At the ωB97M-V/SMD//B3LYP-D4 level, intermediate 1 for Si-N scission in SiF₃-NHSiH₃ (Si3N4 cluster model) by aqueous HF₂⁻ (4 further explicit waters, etchant at 1 mol/L, associative path; at this point: adduct) shows a Si–N(leaving group) Wiberg bond index of 0.74, a q_IAO(central Si) of 2.00 e and a charge of the departing N atom in the intrinsic atomic orbital basis of -1.18 e. According to ωB97M-V/SMD//B3LYP-D4, the intermediate in the aqueous cleavage of the Si-N bond of Si(OH)3-NHSiH3 (a cluster model of silicon nitride) by water (1 further explicit water, in pure water, associative path; at this point: adduct) has a Si–N(leaving group) Wiberg bond index of 0.38, a q_IAO(central Si) of 1.86 e and a charge of the departing N atom in the intrinsic atomic orbital basis of -0.94 e. At the ωB97M-V/SMD//B3LYP-D4 level, the second intermediate in the aqueous cleavage of the Si-N bond of SiF3-NHSiH3 (a cluster model of silicon nitride) by HF2⁻ (1 further explicit water, etchant at 1 mol/L, associative path; at this point: adduct) shows a Si–N(leaving group) Wiberg bond index of 0.40, a q_IAO(central Si) of 1.97 e, a charge of the departing N atom in the intrinsic atomic orbital basis of -0.94 e and a Wiberg bond order of the new Si–O bond of 0.53. According to ωB97M-V/SMD//B3LYP-D4, intermediate 2 for water attack cleaving the Si–N bond of Si(NH₂)₃–NH₂, a cluster model of silicon nitride, in aqueous solution (6 further explicit waters, in pure water, associative path; at this point: adduct) has a Si–N(leaving group) Wiberg bond index of 0.38, a q_IAO(central Si) of 1.72 e, a charge of the departing N atom in the intrinsic atomic orbital basis of -0.78 e and a Wiberg bond order of the new Si–O bond of 0.59. At the ωB97M-V/SMD//B3LYP-D4 level, the third transition state in the aqueous cleavage of the Si-N bond of Si(NHSiH3)(NH2)2-NHSiH3 (a cluster model of silicon nitride) by OH⁻ with N(CH3)4⁺ (3 further explicit waters, etchant at 1 mol/L, its parts already together, associative path; at this point: Si-N breaks) shows a Si–N(leaving group) Wiberg bond index of 0.21, a q_IAO(central Si) of 1.74 e and a charge of the departing N atom in the intrinsic atomic orbital basis of -0.98 e. At the ωB97M-V/SMD//B3LYP-D4 level, the aqueous-phase TS2 for Si-N bond dissociation of the silicon nitride cluster Si(OH)₃-NHSi(NH₂)₃ by HF accompanied by H₃O⁺ (3 further explicit waters, etchant at 1 mol/L, its parts already together, associative path; at this point: H transfer) shows a Si–N(leaving group) Wiberg bond index of 0.58, a q_IAO(central Si) of 1.88 e and a charge of the departing N atom in the intrinsic atomic orbital basis of -1.09 e. According to ωB97M-V/SMD//B3LYP-D4, the transition state of the first step in aqueous-phase Si-N cleavage of the SiCN model compound SiF₃-NHSi(CH₃)₃ by F⁻ (3 further explicit waters, etchant at 1 mol/L, associative path; at this point: Si-F forms) has a Si–N(leaving group) Wiberg bond index of 0.89, a q_IAO(central Si) of 2.05 e and a charge of the departing N atom in the intrinsic atomic orbital basis of -1.20 e. According to ωB97M-V/SMD//B3LYP-D4, the first intermediate in the aqueous cleavage of the Si-N bond of Si(NH2)3-NH2 (a cluster model of silicon nitride) by acid hydrolysis with H3O⁺ (6 further explicit waters, etchant at 1 mol/L, associative path; at this point: adduct) has a Si–N(leaving group) Wiberg bond index of 0.46, a q_IAO(central Si) of 1.72 e, a charge of the departing N atom in the intrinsic atomic orbital basis of -0.77 e and a Wiberg bond order of the new Si–O bond of 0.42. According to ωB97M-V/SMD//B3LYP-D4, the third transition state in the aqueous cleavage of the Si-N bond of Si(NH₂)₂(OH)-NHSiH₃ (a cluster model of silicon nitride) by acid hydrolysis with H₃O⁺ (6 further explicit waters, etchant at 1 mol/L, associative path; at this point: 2 H transfers) has a Si–N(leaving group) Wiberg bond index of 0.76, a q_IAO(central Si) of 1.77 e and a charge of the departing N atom in the intrinsic atomic orbital basis of -1.18 e. According to ωB97M-V/SMD//B3LYP-D4, the fourth intermediate in the aqueous cleavage of the Si-N bond of Si(NHSiH3)(NH2)2-NH2 (a cluster model of silicon nitride) by acid hydrolysis with H3O⁺ (3 further explicit waters, etchant at 1 mol/L, associative path; at this point: adduct) has a Si–N(leaving group) Wiberg bond index of 0.43, a q_IAO(central Si) of 1.74 e, a charge of the departing N atom in the intrinsic atomic orbital basis of -0.76 e and a Wiberg bond order of the new Si–O bond of 0.74. According to ωB97M-V/SMD//B3LYP-D4, intermediate 1 for Si-N scission in SiF₃-NHSi(NH₂)₃ (Si3N4 cluster model) by aqueous HF₂⁻ (3 further explicit waters, etchant at 1 mol/L, associative path; at this point: adduct) has a Si–N(leaving group) Wiberg bond index of 0.76, a q_IAO(central Si) of 2.00 e and a charge of the departing N atom in the intrinsic atomic orbital basis of -1.20 e. According to ωB97M-V/SMD//B3LYP-D4, the third intermediate in the aqueous cleavage of the Si-N bond of Si(NHSiH3)F2-NHSiH3 (a cluster model of silicon nitride) by HF2⁻ (3 further explicit waters, etchant at 1 mol/L, associative path; at this point: adduct) has a Si–N(leaving group) Wiberg bond index of 0.55 and a charge of the departing N atom in the intrinsic atomic orbital basis of -0.98 e. According to ωB97M-V/SMD//B3LYP-D4, the second transition state in the aqueous cleavage of the Si-N bond of Si(OSi(OH)3)(OH)2-NHSiH3 (a cluster model of nitride with silica on it) by HF with H3PO4 (3 further explicit waters, etchant at 1 mol/L, its parts already together, associative path; at this point: Si-N breaks) has a Si–N(leaving group) Wiberg bond index of 0.22, a q_IAO(central Si) of 1.95 e and a charge of the departing N atom in the intrinsic atomic orbital basis of -0.98 e. According to ωB97M-V/SMD//B3LYP-D4, the fourth transition state in the aqueous cleavage of the Si-N bond of Si(OH)F2-NHSiH3 (a cluster model of silicon nitride) by HO2⁻ (keeping its O-O bond) (3 further explicit waters, etchant at 1 mol/L, associative path; at this point: Si-N breaks) has a Si–N(leaving group) Wiberg bond index of 0.24, a q_IAO(central Si) of 1.93 e and a charge of the departing N atom in the intrinsic atomic orbital basis of -0.96 e. At the ωB97M-V/SMD//B3LYP-D4 level, the second intermediate (Int2) for HF₂⁻ attack on SiF₃-N(CH₃)₂ (a cluster representing SiCN) leading to Si–N bond rupture in water (3 further explicit waters, etchant at 1 mol/L, associative path; at this point: adduct) shows a Si–N(leaving group) Wiberg bond index of 0.47, a q_IAO(central Si) of 2.06 e and a charge of the departing N atom in the intrinsic atomic orbital basis of -0.50 e. According to ωB97M-V/SMD//B3LYP-D4, the fifth intermediate in the aqueous cleavage of the Si-N bond of SiF2-NH in the ring SiF2NH(SiH2NH)3 (a cluster model of silicon nitride) by water (helped by H3PO4) (3 further explicit waters, etchant at 1 mol/L, associative path; at this point: adduct) has a Si–N(leaving group) Wiberg bond index of 0.46, a q_IAO(central Si) of 1.85 e and a charge of the departing N atom in the intrinsic atomic orbital basis of -0.94 e.